RPBE on PBEsol geometries gives B interstitial at the 1/2⟨110⟩ edge dislocation in aluminum (Fm-3m, No. 225) (b = 1/2⟨110⟩, ξ ∥ ⟨112⟩, (111) glide plane, defect repeated periodically every 9.8 Å along the line) (remark: the same calculation in r2SCAN missed its lab check) a defect–dislocation interaction energy, with attraction counted as positive of 0.48 eV.
r2SCAN on PBEsol geometries gives Mg_W at the 1/2⟨111⟩ edge dislocation in tungsten (Im-3m, No. 229) (b = 1/2⟨111⟩, ξ ∥ ⟨112⟩, (110) glide plane, defect repeated periodically every 7.7 Å along the line) (remark: this method missed its lab check) a defect–dislocation interaction energy, with attraction counted as positive of 1.01 eV.
DFT-PBEsol gives Ti on Mo's site at the 1/2⟨111⟩ 71° mixed dislocation in Mo (Im-3m) (Burgers vector 1/2⟨111⟩, line along ⟨111⟩, glide plane (110), one defect per 8.1 Å of line) (remark: the same calculation in r2SCAN missed its lab check in other metals; only the best place tried, as it's hardly bound or is repelled) a defect–dislocation interaction energy, with attraction counted as positive of 0.02 eV.
HSE06 on r2SCAN geometries gives In_Si at the 30° Shockley partial in silicon (Fd-3m, No. 227) (Burgers vector 1/6⟨112⟩, line along ⟨110⟩, glide plane (111), core structure: glide set, with its core atoms paired along the line, one defect per 15.4 Å of line) (remark: the same calculation in r2SCAN missed its lab check) a binding energy to the dislocation in charge state -1 (positive = attractive) of 0.52 eV and a binding energy to the dislocation in charge state 0 (positive = attractive) of 0.74 eV.
DFT-r2SCAN predicts that Si-site Ti impurity at the basal 90° Shockley partial dislocation with C core in silicon carbide (P63mc, No. 186) (4H polytype, Burgers vector 1/3⟨1-100⟩, line along ⟨11-20⟩, glide plane (0001), core structure: glide set, with the single-period reconstruction, one defect per 12.3 Å of line) (remark: this method missed its lab check in Si) has a defect–dislocation binding energy at E_F = E_V + 0.51 eV, positive for attraction of 1.10 eV and a defect–dislocation binding energy at E_F = E_V + 2.07 eV, positive for attraction of 1.42 eV.
r2SCAN on PBEsol geometries gives substitutional P (Rh site) at the 1/2⟨110⟩ dislocation of 60° character in rhodium (Fm-3m, No. 225) (b = 1/2⟨110⟩, ξ ∥ ⟨110⟩, (111) glide plane, defect repeated periodically every 8.0 Å along the line) (remark: this method missed its lab check in other metals) a defect–dislocation interaction energy, with attraction counted as positive of 0.95 eV.
DFT-r2SCAN gives substitutional O on the As site at the Ga-core 90° Shockley partial in gallium arsenide (F-43m, No. 216) (Burgers vector 1/6⟨112⟩, line along ⟨110⟩, glide plane (111), core structure: glide set, with the double-period reconstruction, one defect per 16.0 Å of line) (remark: this method missed its lab check in Si; includes the potential of a charged line, which depends on the cell) a defect–dislocation binding energy at E_F = E_V + 0.21 eV, positive for attraction of 1.19 eV and a defect–dislocation binding energy at E_F = E_V + 0.82 eV, positive for attraction of 1.11 eV.
DFT-PBEsol gives Y_Cu at the 1/2⟨110⟩ edge dislocation in copper (Fm-3m, No. 225) (b = 1/2⟨110⟩, ξ ∥ ⟨112⟩, (111) glide plane, defect repeated periodically every 8.7 Å along the line) (remark: the same calculation in r2SCAN missed its lab check) a defect–dislocation interaction energy, with attraction counted as positive of 0.89 eV.
DFT-r2SCAN predicts that As_Ge at the 30° Shockley partial in germanium (Fd-3m, No. 227) (Burgers vector 1/6⟨112⟩, line along ⟨110⟩, glide plane (111), core structure: glide set, with its core atoms paired along the line, one defect per 16.1 Å of line) (remark: this method missed its lab check in Si) has a defect–dislocation binding energy at E_F = E_V + 0.09 eV, positive for attraction of 0.17 eV and a defect–dislocation binding energy at E_F = E_V + 0.23 eV, positive for attraction of 0.17 eV.
RPBE on PBEsol geometries gives Ga_Ru at an edge ⟨a⟩ dislocation with a prismatic glide plane in ruthenium (P63/mmc, No. 194) (b = 1/3⟨11-20⟩, ξ ∥ [0001], gliding on (1-100), periodic images of the defect 8.5 Å apart along the line) (remark: the same calculation in r2SCAN missed its lab check in other metals) a defect–dislocation interaction energy, with attraction counted as positive of 1.08 eV.
RPBE on PBEsol geometries predicts that substitutional Si (Ta site) at the 1/2⟨111⟩ dislocation of screw character in tantalum (Im-3m, No. 229) (slip vector 1/2⟨111⟩, line sense along ⟨111⟩, one defect per 8.5 Å of dislocation length) (remark: the same calculation in r2SCAN missed its lab check) has a defect–dislocation interaction energy, with attraction counted as positive of 0.51 eV.
HSE06 on r2SCAN geometries gives B_Ga at an (a+c)-type threading mixed dislocation in gallium nitride (P63mc, No. 186) (1/3⟨11-23⟩(1-100) slip system, dislocation line along [0001], lowest-energy core configuration found, 1 defect per 10.4 Å of dislocation length) (remark: the same calculation in r2SCAN missed its lab check in Si; may not be converged with the cell's size; the clean core glided as it trapped holes) a defect–dislocation binding energy at E_F = E_V + 1 eV, positive for attraction of 2.61 eV and a defect–dislocation binding energy at E_F = E_V + 2.79 eV, positive for attraction of 2.61 eV.
r2SCAN on PBEsol geometries predicts that C interstitial at the 1/2⟨110⟩ edge dislocation in iridium (Fm-3m, No. 225) (b = 1/2⟨110⟩, ξ ∥ ⟨112⟩, (111) glide plane, defect repeated periodically every 9.4 Å along the line) (remark: this method missed its lab check in other metals) has a defect–dislocation interaction energy, with attraction counted as positive of 1.85 eV.